DFT results

Within DFT (r2SCAN), CdCo2O3 (#156) (remark: not the ground state) is found to have a net magnetization of 1.0 μB/atom.
NaFe2BiO6 (#146) was studied in OFR2, where its net magnetization equals 0.7 μB/atom.
ReFeB2 (#38) (constrained to the MnFeB2 lattice) was studied in hybrid DFT (HSE06), where its net magnetization equals 0.7 μB/atom.
Within DFT (PBEsol), FePt2Ni (#123) (-0.5% biaxial strain parallel to (001)) is found to have a net magnetization of 1.2 μB/atom.
Cd3HgMn2Te6 (P3m1) was studied in DFT (PBEsol) (remark: not the ground state), where its net magnetization equals 0.8 μB/atom.
Within EV93, VRuAgZn (#216) (constrained to the VRuRhZn lattice) is found to have a net magnetization of 0.3 μB/atom.
MnHfF6 (#148) was studied in AM05, where its net magnetization equals 0.6 μB/atom.
Within HISS, KRbCrH5 (#47) (remark: not the ground state) is found to have a net magnetization of 0.4 μB/atom.
Ti2Co (I4/mmm) (at 2 GPa) was studied in r2SCAN+SOC, where its net magnetization equals 0.2 μB/atom.
In experiments on PtFe3 (Cu3Au (L1_2) type, ordered, Pm-3m), the saturation moment per atom is 2.2 μB (extrapolated to 0 K, magnetization). PtFe3 (#166) was studied in DFT (PBEsol), where its net magnetization equals 2.1 μB/atom.
Within hybrid DFT (HSE06), Sc4HfTiIn6 (I4/mmm) (+1.5% biaxial strain in the (001) plane) is found to have a net magnetization of 0.1 μB/atom.
Gd2B (R-3m) was studied in hybrid DFT (HSE06), where its net magnetization equals 5.4 μB/atom.
Within BEEF-vdW, Co2Si (#189) is found to have a net magnetization of 0.6 μB/atom.
Within DFT (r2SCAN), CuF (#139) is found to have a net magnetization of 0.0 μB/atom.
Experiment gives Mn3InN (Pm-3m) a saturation moment per atom of 0.618 μB (perovskite, ferromagnetic, per Mn atom). Within r2SCAN+SOC, cubic antiperovskite Mn3InN is found to have a net magnetization of 2.1 μB/atom.
Experimentally, TiCo2Al (Fm-3m) has a saturation moment per atom of 0.175 μB (L2_1). Within WC, L21 TiCo2Al is found to have a net magnetization of 0.2 μB/atom.